We ran r2SCAN with HSE06's shift on amorphous Al<sub>0.47</sub>Zr<sub>0.3</sub>Hf<sub>0.15</sub>Si<sub>0.08</sub>O<sub>1.77</sub> (remark: a learned potential made the glass) and found that its calculated Tauc gap is 5.50 eV and its real part of the refractive index at 633 nm is 1.908. We ran r2SCAN with HSE06's shift on amorphous Hf<sub>0.37</sub>Ta<sub>0.3</sub>Nb<sub>0.25</sub>Y<sub>0.08</sub>O<sub>2.23</sub> (remark: a learned potential made the glass) and found that its calculated Tauc gap is 4.45 eV and its real part of the refractive index at 633 nm is 2.106. We ran r2SCAN with HSE06's shift on amorphous Se<sub>0.59</sub>As<sub>0.36</sub>S<sub>0.05</sub> (remark: a learned potential made the glass) and found that its real part of the refractive index at 1550 nm is 2.896. When amorphous Zn<sub>0.53</sub>Ge<sub>0.25</sub>Ga<sub>0.13</sub>Sn<sub>0.09</sub>O<sub>1.41</sub> is calculated with r2SCAN with HSE06's shift (remark: a learned potential made the glass), the real part of the refractive index at 633 nm is 1.919.